Computed values

We ran r²SCAN on Cl$_{3}$Cs$_{2}$I$_{2}$Sb (Cm, no. 8) and found that its average volume per atom is 44 Å³/atom.

We ran PBEsol on AlLiRh$_{2}$ (Fm$\bar{3}$m, no. 225) and found that its ρ$_{el}$-ph (T = 300 K, lowest-resistivity direction) is 6.83 μΩ cm, its maximum-to-minimum directional resistivity ratio is 1.00, its resistivity due to phonon scattering at 77 K, calculated with Ziman's formula is 1.06 μΩ cm, its phonon-limited (1/ρ)(dρ/dT) at T = 300 K is 0.37 % per K, its Drude scattering time τ at 300 K is 12.4 fs and its ħω_p (PBEsol) is 7.60 eV.

We ran r²SCAN on Ba5Ac2Nb16O40 (Pm) and found that its smallest principal plasma frequency is 0.79 eV, its maximum plasma frequency over all directions is 3.48 eV, its square root of the Fermi-surface average of v_F² is 4.08 10⁵ m/s, its product of bulk resistivity and electron mean free path is 46.1 10⁻¹⁶ Ω m², its resistivity × electron MFP, best axis is 18.9 10⁻¹⁶ Ω m² and its ρ × λ (worst-case axis) is 242.2 10⁻¹⁶ Ω m².

When La$_{4}$NpS$_{5}$ (I4/m, no. 87) is calculated with r²SCAN, the average volume per atom is 25 Å³/atom.

When B$_{2}$S$_{2}$Se$_{2}$W (P3m1, no. 156) (carriers: holes) is calculated with a thermal average over PBEsol's bands (fitted to HSE06's, with spin-orbit coupling), the hole transport effective mass m*$_{σ}$ from HSE06 bands is 0.679 m_e.

We ran r²SCAN, of the electrons alone on AgCl$_{6}$Nb (R$\bar{3}$, no. 148) and found that its optical anisotropy Δn is 0.082 and its refractive index is 2.331.

We ran r²SCAN on BiIMg$_{2}$ (R$\bar{3}$m, no. 166) and found that its valence-band DOS effective mass is 2.05 m_e, its energy separation to the next band at the valence band maximum is 0.00 eV, its minimum VB1–VB2 splitting over states near the VBM is 0.00 eV and its limited DOS effective mass of electrons is 1.40 m_e.

We ran optB86b-vdW on BiCl$_{2}$NTi$_{2}$ (P$\bar{3}$m1, no. 164) and found that its mass density is 5.65 g cm⁻³, its energy relative to competing phases is 108 meV/atom and its total DOS at the Fermi energy is 0.41 per eV per atom.

When Bi$_{3}$Mg$_{2}$Zr$_{3}$ (P6$_{3}$/mcm, no. 193) is calculated with PBE, the magnetization M is 0.0 μB/atom.

We ran r²SCAN+rVV10 on NbRbSSe$_{2}$ (Cmc2$_{1}$, no. 36) and found that its magnetization M is 0.0 μB/atom.

When ordered Mg$_{0.5}$Cd$_{0.5}$SnP$_{2}$ (I$\bar{4}$, no. 82) is calculated with r²SCAN, the dielectric factor 1/ε$_{∞}$ − 1/ε_0 in the Fröhlich cooling rate is 0.0240.

When LiNd$_{3}$S$_{3}$Se$_{4}$Si (P6$_{3}$, no. 173) is calculated with HSE06 (remark: 4f levels left out), the computed minimum direct band gap is 3.26 eV.

When CaNYb (P3m1, no. 156) is calculated with r²SCAN+rVV10, the mass density is 5.77 g cm⁻³, the energy relative to competing phases is 59 meV/atom, the E$_{coh}$ per atom is 4.14 eV atom⁻¹ and the total DOS at the Fermi energy is 1.51 per eV per atom.

When half-Heusler HfIrSb (temperature: 300) is calculated with Boltzmann equation in r²SCAN, the Tr(κ$_{L}$)/3 (r2SCAN, T = 300 K) is 22.3 W m-1 K-1.

When KLiNaP (P$\bar{3}$m1, no. 164) is calculated with the Wannier-Mott model (on r²SCAN's masses and permittivity), the a$_{exc}$ (Wannier-Mott) is 19.1 Å and the Wannier-Mott exciton binding energy is 0.066 eV.

We ran r²SCAN on AuOTi$_{3}$ (Pm$\bar{3}$m, no. 221) and found that its mass density is 8.46 g cm⁻³, its energy relative to competing phases is -42 meV/atom and its total DOS at the Fermi energy is 0.68 per eV per atom.